Simulation summary

Formula  Space group  Case  Method  Remark  Result
S3 Se5 W4  P3m1  (0001)-plane biaxial strain: +1.2%  GFN1-xTB (tight binding)  doubtful: it relaxed to a cell whose proportions differ from the given one's by over 8%  V/N 18.4 Å³ per atom
Hg2 Mg2 Se3 Te1  P-4m2  (100)-plane biaxial strain: +0.8%  DFT (LDA)  doubtful: the gap is so narrow that the bands may be crossed or inverted  theoretical lowest direct bandgap 0.101 eV